We ran r²SCAN on CrTi₂N₃ (Immm, no. 71) and found that its shear modulus G is 187 GPa and its modulus of elasticity is 458 GPa. We ran r²SCAN on La₂PdGa (Pmma, no. 51) and found that its largest atom-resolved magnetic moment is 0.06 Bohr magnetons, its spontaneous magnetization is 0.03 T and its magnitude of the spin polarisation of the Fermi-level density of states is 1 %. We ran HSE06 on KSbF₆ (potassium hexafluoroantimonate) (P4₂/mcm, no. 132) and found that its computed E_g^dir is 7.66 eV. We ran r²SCAN on the (101̄) Ag₁₅MgCd₈AlGe₇Se₃₂ surface (P1, no. 1) and found that its surface formation energy is 0.34 J/m^2. We ran r²SCAN on Mg₄Rh₇As₆ (Im3̄m, no. 229) and found that its mass per unit volume is 7.96 g/cm3, its energy relative to the most stable decomposition products is -72 meV/atom, its crystal binding energy relative to isolated atoms is 4.36 eV per atom and its DOS at the Fermi level is 0.33 per eV per atom. We ran r²SCAN+D4 on FrAc₂SbTe₂ (P6₃/mmc, no. 194) and found that its average volume per atom is 44.2 Å³/atom. When the (0001) Sm₂Os₃Zn surface (P6₃/mmc, no. 194) (slab: large) is calculated with learned potential, on a structure that it relaxed and DFT didn't, the ΔE_N* (MLFF energy and relaxation, not DFT-relaxed) is -1.28 eV, the ΔE_O* (MLFF energy and relaxation, not DFT-relaxed) is -1.16 eV and the MLIP-predicted adsorption energy difference (N minus O) at the MLIP-optimized geometry without DFT reoptimization is -0.13 eV. We ran HSE06 on CrTi₄TaO₁₂ (Cmmm, no. 65) and found that its mass per unit volume is 5.42 g/cm3 and its energy relative to the most stable decomposition products is 23 meV/atom. When La₈Ge₅Se (I4̄, no. 82) is calculated with HSE06, the computed band gap is 0.00 eV. When B20 CrGe (P213) is calculated with PBEsol, the average volume per atom is 13.0 Å³/atom. We ran r²SCAN+rVV10 on HfGa₇Sb₈ (F4̄3m, no. 216) and found that its shear modulus G is 22 GPa and its modulus of elasticity is 58 GPa. When a (130)-oriented surface of Cs₂C₂O₄ (cesium oxalate) (P2₁/c, no. 14) is calculated with r²SCAN+rVV10, the surface formation energy is 0.33 J/m^2.